{"formula": "indium nitride (InN)", "case": "P_N center, neutral charge state", "xc": "PBEsol", "P–In distance to the 3 nearest In neighbors [angstrom]": 2.41, "distance between P and its 4th closest In neighbour [angstrom]": 2.44}
{"formula": "bixbyite In2O3", "sg": "Ia-3", "case": "P on O's site, charge +1, P relaxed off the site", "xc": "HSE06", "interatomic distance between P and the 4th nearest of the indium atoms neighboring it or its starting position [angstrom]": 3.28, "stretching constant k(P–In) for the 4th nearest In among atoms neighboring P or its starting site [eV/Å²]": 0.5}